{"compound": "scandium telluride (Sc2Te3)", "space_group": "P21/m", "method": "r²SCAN + SOC", "remark": "The undoped crystal's own electrons and holes change the coefficient by 10 μV/K or more up to 10¹⁸ per cm³ at 300 K, up to 10¹⁹ at 600 K and up to 10²⁰ at 900 K, and the second set's often at heavier doping and lower temperature too. Those values hang on the gap, and on giving electrons and holes the same relaxation time. r2SCAN usually makes a gap too narrow. HSE06 gives these bands a gap of 0.56 eV", "conductivity-to-relaxation-time ratio (undoped, most conductive direction, 300 K) [×10¹⁸ per Ω m s]": 0.042, "conductivity-to-relaxation-time ratio (undoped, most conductive direction, 600 K) [×10¹⁸ per Ω m s]": 0.92, "conductivity-to-relaxation-time ratio (undoped, most conductive direction, 900 K) [×10¹⁸ per Ω m s]": 3.4, "undoped σ/τ along the second-best conducting axis at 300 K [×10¹⁸ per Ω m s]": 0.035, "undoped σ/τ along the second-best conducting axis at 600 K [×10¹⁸ per Ω m s]": 0.87, "undoped σ/τ along the second-best conducting axis at 900 K [×10¹⁸ per Ω m s]": 3.2}
{"compound": "rubidium iodide (RbI3)", "space_group": "Pnma", "system": "T = 300 K", "method": "r²SCAN+rVV10", "third-order anharmonic force in classically sampled thermal configurations as a percent of the harmonic force": 28, "percentage of the inverse lifetime of heat-carrying phonons due to four-phonon collisions": 14, "percentage contribution of tunneling to thermal conductivity": 33}
{"compound": "MnOF", "space_group": "P41212", "system": "at 600 K", "method": "r²SCAN+U", "frequency at which the normalised accumulated lattice thermal conductivity reaches 50% [cm-1]": 103, "frequency at which the normalised accumulated lattice thermal conductivity reaches 90% [cm-1]": 247}
{"compound": "La2Ti2O7", "space_group": "P21", "method": "DFT (r2SCAN)", "remark": "signs depend on the cell's orientation", "electro-optical coefficient r43 [pm/V]": 0.54, "electro-optical coefficient r41 [pm/V]": -0.34}
{"compound": "bismuth telluride (Bi2Te3)", "space_group": "P-3m1", "method": "r²SCAN + SOC", "remark": "The undoped crystal's own electrons and holes change the coefficient by 10 μV/K or more up to 10¹⁹ per cm³ at 300 K, up to 10²⁰ at 600 K and up to 10²⁰ at 900 K, and the second set's often at heavier doping and lower temperature too. Those values, of which some even have their sign reversed, hang on the gap, and on giving electrons and holes the same relaxation time. r2SCAN usually makes a gap too narrow. HSE06 gives these bands a gap of 0.11 eV", "a-axis electrical conductivity per relaxation time σ/τ of the undoped material at 300 K [×10¹⁸ per Ω m s]": 0.59, "a-axis electrical conductivity per relaxation time σ/τ of the undoped material at 600 K [×10¹⁸ per Ω m s]": 3.4, "a-axis electrical conductivity per relaxation time σ/τ of the undoped material at 900 K [×10¹⁸ per Ω m s]": 7.2, "intrinsic electrical conductivity in the c direction divided by the relaxation time at 300 K [×10¹⁸ per Ω m s]": 0.096, "intrinsic electrical conductivity in the c direction divided by the relaxation time at 600 K [×10¹⁸ per Ω m s]": 0.56, "intrinsic electrical conductivity in the c direction divided by the relaxation time at 900 K [×10¹⁸ per Ω m s]": 1.3}
{"compound": "bismuth indium telluride (BiIn3Te2)", "space_group": "I4/mmm", "method": "PBEsol + SOC", "plasma energy ħω_p along a [eV]": 6.0, "c-axis plasma frequency [eV]": 4.3}
{"compound": "Mn2TiS4", "space_group": "Cm", "method": "DFT (r2SCAN)", "remark": "without LO-TO splitting", "highest Γ-point phonon frequency [cm-1]": 344}
{"compound": "double perovskite Ca3TeO6", "system": "mobile holes (h⁺)", "method": "r²SCAN + SOC", "thermopower at 600 K for a doping level of 1e+18 cm⁻³ [uV/K]": 826, "thermopower at 600 K for a doping level of 1e+19 cm⁻³ [uV/K]": 627, "thermopower at 600 K for a doping level of 1e+20 cm⁻³ [uV/K]": 429, "thermopower at 600 K for a doping level of 1e+21 cm⁻³ [uV/K]": 230}